Formula; Space group; Case; Theory; Remark; Result
MoSeTe; R3m; +6.75% shear strain between [1-100] and [11-20]; vdW-DF2; -; lowest zone-centre optic mode frequency (negative when imaginary) 116.8 1/cm
YSc2InN4; I4/mmm; +2.25% uniaxial strain along [100]; DFT (PBEsol); -; lowest zone-centre optic mode frequency (negative when imaginary) 23.28 1/cm
La2RuAlO6; No. 123; -; MACE-MPA-0 (machine-learned potential); -; lowest zone-centre optic mode frequency (negative when imaginary) 18.18 1/cm
Sn3CGe2; No. 156; -; DFT (PBEsol); -; lowest zone-centre optic mode frequency (negative when imaginary) 39.38 1/cm
EuPb3; No. 221; -; SevenNet-0 (machine-learned potential); not the ground state; lowest zone-centre optic mode frequency (negative when imaginary) 33.59 1/cm
PbSnCS; No. 156; -; rev-vdW-DF2; -; lowest zone-centre optic mode frequency (negative when imaginary) 17.58 1/cm
ordered Mg0.5Zn0.5O; No. 115; shear strain of +4.5% between the [100] and [001] directions; DFT (PBE); -; "lowest zone-centre optic mode frequency (negative when imaginary) 180.3 1/cm; average ε_∞ 3.784"
InAl2P2As; Imm2; on the lattice of GaAl2P2As; DFT (PBEsol); -; lowest zone-centre optic mode frequency (negative when imaginary) 64.19 1/cm
GeBiSbTe4; No. 166; -; rVV10; -; lowest zone-centre optic mode frequency (negative when imaginary) -25.05 1/cm
Fe2PtNi; Pmmm; -; DFT (PBEsol); -; lowest zone-centre optic mode frequency (negative when imaginary) 120.5 1/cm
tantalum phosphide (TaP); No. 194; -; DFT (PBE); -; lowest zone-centre optic mode frequency (negative when imaginary) 142.9 1/cm
ordered Ba0.5Sr0.5ZrO3; No. 225; -; DFT (PBEsol); -; lowest zone-centre optic mode frequency (negative when imaginary) -148.2 1/cm
1T-titanium diselenide; No. 164; -2% (0001) biaxial strain; rev-vdW-DF2; -; lowest zone-centre optic mode frequency (negative when imaginary) 138.3 1/cm
Hg6TeS2Se3; No. 5; -; Stillinger-Weber (force field); -; lowest zone-centre optic mode frequency (negative when imaginary) 52.60 1/cm
aluminum oxide (Al2O3); No. 160; +1.5% (0001) biaxial strain; SevenNet-l3i5 (machine-learned potential); -; lowest zone-centre optic mode frequency (negative when imaginary) 210.2 1/cm
tetragonal copper iodide; -; under uniaxial strain of +2% in the [110] direction, other dimensions fixed; PET-OMAD-S+D3(BJ) (machine-learned potential); -; lowest zone-centre optic mode frequency (negative when imaginary) 14.57 1/cm
ordered InTe0.5S0.5; No. 69; -; PET-MAD-S 1.6 (machine-learned potential); -; lowest zone-centre optic mode frequency (negative when imaginary) -44.64 1/cm
cadmium diarsenide (CdAs2); No. 98; -; CHGNet 0.3.0 (machine-learned potential); -; lowest zone-centre optic mode frequency (negative when imaginary) 27.13 1/cm
Ga2AlAs3; No. 44; +1% (001) biaxial strain; SevenNet-l3i5 (machine-learned potential); -; lowest zone-centre optic mode frequency (negative when imaginary) 83.24 1/cm
Li6PBi; No. 187; -0.75% (0001) biaxial strain; DFT (PBE); -; lowest zone-centre optic mode frequency (negative when imaginary) 79.78 1/cm
HfZn3; No. 221; -; RPBE; -; lowest zone-centre optic mode frequency (negative when imaginary) 106.8 1/cm
WSi3O8; No. 65; -; DFT (PBE); -; lowest zone-centre optic mode frequency (negative when imaginary) 191.1 1/cm
BiSbSe2Te; -; two-dimensional crystal; DFT (PBEsol); -; lowest zone-centre optic mode frequency (negative when imaginary) 47.34 1/cm
RuSi2; No. 225; -; DFT (PBEsol); -; lowest zone-centre optic mode frequency (negative when imaginary) 263.4 1/cm